| Crystal | Space group | Functional | Result | experiment |
|---|---|---|---|---|
| HfNb$_{2}$C$_{2}$ | Immm | r²SCAN | crystal density 9.28 g/cm3; decomposition energy (negative if stable) 45 meV/atom; atomisation energy per atom 7.63 eV/atom; DOS at E$_{F}$ 0.27 per eV per atom | - |
| PON | I4$_{1}$/a | r²SCAN | crystal density 2.13 g/cm3; decomposition energy (negative if stable) 12 meV/atom; atomisation energy per atom 4.94 eV/atom | - |
| Li2BeSiO4 | I-4 | r²SCAN | crystal density 2.72 g/cm3; decomposition energy (negative if stable) 18 meV/atom; atomisation energy per atom 5.69 eV/atom | Li2BeSiO4 (liberite, Pc): density 2.69 g/cm³ (from X-ray cell) |
| BaSrZnTe$_{3}$ | Pnma | r²SCAN | crystal density 5.16 g/cm3; atomisation energy per atom 3.56 eV/atom | - |
| Sc$_{2}$Zr$_{3}$N$_{4}$ | P-3m1 | r²SCAN | crystal density 5.89 g/cm3; decomposition energy (negative if stable) 36 meV/atom; atomisation energy per atom 6.77 eV/atom; DOS at E$_{F}$ 0.22 per eV per atom | - |
| tetragonal PbWO$_{4}$ | - | r²SCAN | crystal density 8.35 g/cm3; decomposition energy (negative if stable) -66 meV/atom; atomisation energy per atom 5.75 eV/atom | density 8.28 g/cm³ (tetragonal) |
| Ta$_{2}$SbAs | P-6m2 | r2SCAN+rVV10 | crystal density 12.25 g/cm3; decomposition energy (negative if stable) 125 meV/atom; atomisation energy per atom 5.95 eV/atom; DOS at E$_{F}$ 0.16 per eV per atom | - |
| Hf7Te2S | R-3m | r²SCAN | crystal density 11.57 g/cm3; decomposition energy (negative if stable) 124 meV/atom; atomisation energy per atom 5.83 eV/atom; DOS at E$_{F}$ 0.38 per eV per atom | - |
| NiGeO$_{3}$ | R-3 | r2SCAN+U | crystal density 6.18 g/cm3; decomposition energy (negative if stable) 25 meV/atom | - |
| Sc$_{8}$O$_{6}$N | Fm-3m | r²SCAN | crystal density 4.37 g/cm3; decomposition energy (negative if stable) 35 meV/atom; DOS at E$_{F}$ 0.35 per eV per atom | - |
| delafossite AgAlO$_{2}$ | R-3m | r²SCAN | crystal density 6.29 g/cm3; decomposition energy (negative if stable) -59 meV/atom; atomisation energy per atom 5.22 eV/atom | - |
| Na$_{4}$MgGa$_{10}$Ge(N$_{3}$)$_{4}$N$_{12}$ | Cmc2$_{1}$ | r²SCAN | crystal density 4.22 g/cm3; decomposition energy (negative if stable) 35 meV/atom; atomisation energy per atom 4.25 eV/atom | - |
| AlPS$_{4}$ | P-42c | r2SCAN+rVV10 | crystal density 2.15 g/cm3; decomposition energy (negative if stable) -16 meV/atom; atomisation energy per atom 3.94 eV/atom | - |
| NiCu$_{3}$ | Pm-3m | r²SCAN | crystal density 9.30 g/cm3; decomposition energy (negative if stable) 32 meV/atom; atomisation energy per atom 4.05 eV/atom; DOS at E$_{F}$ 0.47 per eV per atom | - |
| Cu$_{2}$HgSnSe$_{2}$S$_{2}$ | C2 | r²SCAN | crystal density 6.05 g/cm3; decomposition energy (negative if stable) 20 meV/atom; atomisation energy per atom 3.17 eV/atom; DOS at E$_{F}$ 0.01 per eV per atom | - |
| Re2Mn3Be | Cmcm | r²SCAN | crystal density 12.60 g/cm3; decomposition energy (negative if stable) 149 meV/atom; atomisation energy per atom 4.76 eV/atom; DOS at E$_{F}$ 0.84 per eV per atom | - |
| Fe2Se3S | Pmn21 | r2SCAN+rVV10 | crystal density 6.78 g/cm3; decomposition energy (negative if stable) 21 meV/atom; atomisation energy per atom 3.88 eV/atom | - |
| TaCr$_{2}$ | Fd-3m | r2SCAN+rVV10 | crystal density 11.64 g/cm3; decomposition energy (negative if stable) 44 meV/atom; atomisation energy per atom 5.24 eV/atom; DOS at E$_{F}$ 0.81 per eV per atom | TaCr2 (C14, P63/mmc): density 11.2 g/cm³ |
| RaPrCuS$_{3}$ | Pnma | r2SCAN+rVV10 | crystal density 6.08 g/cm3; decomposition energy (negative if stable) 33 meV/atom | - |
| HgP$_{2}$ | I4$_{1}$22 | r2SCAN+rVV10 | crystal density 6.57 g/cm3; decomposition energy (negative if stable) 23 meV/atom; atomisation energy per atom 2.59 eV/atom; DOS at E$_{F}$ 0.06 per eV per atom | - |
| Ir$_{3}$AlSi$_{3}$ | P4$_{1}$2$_{1}$2 | r²SCAN | crystal density 10.85 g/cm3; decomposition energy (negative if stable) 88 meV/atom; atomisation energy per atom 6.26 eV/atom | - |
| Cd$_{2}$SbAs | P2$_{1}$/c | r2SCAN+rVV10 | crystal density 6.68 g/cm3; decomposition energy (negative if stable) 18 meV/atom; atomisation energy per atom 2.23 eV/atom | - |
| V$_{2}$Si$_{2}$O$_{7}$ | P-1 | r2SCAN+U | crystal density 3.77 g/cm3; decomposition energy (negative if stable) 44 meV/atom | - |
| half-Heusler HfPtGe | - | r²SCAN | crystal density 12.82 g/cm3; decomposition energy (negative if stable) -242 meV/atom; atomisation energy per atom 6.38 eV/atom | - |
| Cu$_{3}$In | Fm-3m | r2SCAN+rVV10 | crystal density 9.30 g/cm3; atomisation energy per atom 3.75 eV/atom; DOS at E$_{F}$ 0.259 per eV per atom | - |
| HgCd3 | Pm-3m | r²SCAN | crystal density 10.15 g/cm3; decomposition energy (negative if stable) 25 meV/atom; atomisation energy per atom 0.90 eV/atom; DOS at E$_{F}$ 0.34 per eV per atom | - |
| BaLaN$_{4}$ | C2 | r²SCAN | crystal density 5.64 g/cm3; decomposition energy (negative if stable) 32 meV/atom; atomisation energy per atom 5.01 eV/atom; DOS at E$_{F}$ 0.53 per eV per atom | - |
| CsTmCoS$_{3}$ | Cmcm | r2SCAN+rVV10 | crystal density 4.94 g/cm3; decomposition energy (negative if stable) -15 meV/atom | - |
| Y$_{3}$C$_{2}$Cl$_{2}$ | R-3m | r2SCAN+D4 | crystal density 4.25 g/cm3; decomposition energy (negative if stable) 163 meV/atom; DOS at E$_{F}$ 0.34 per eV per atom | - |
| Sc$_{3}$Zn$_{3}$O | Fd-3m | r²SCAN | crystal density 5.40 g/cm3; decomposition energy (negative if stable) -8 meV/atom; atomisation energy per atom 4.00 eV/atom; DOS at E$_{F}$ 0.51 per eV per atom | - |
| BiAsO$_{2}$S | P2$_{1}$/c | r2SCAN+D4 | crystal density 6.08 g/cm3 | - |
| Pd6CeO8 | Fm-3m | r²SCAN | crystal density 6.72 g/cm3; decomposition energy (negative if stable) 7 meV/atom; atomisation energy per atom 4.63 eV/atom | - |